Calculated properties

DFT (PBEsol) predicts that Cs2MnF2Cl4 (space group I4/mmm) has a maximum atom-resolved spin moment of 2.521 Bohr magnetons.
WC predicts that a (0001)-oriented 1T-Li2NiO2 surface (t_film = 14.8 Å) has a maximum atom-resolved spin moment of 1.548 Bohr magnetons.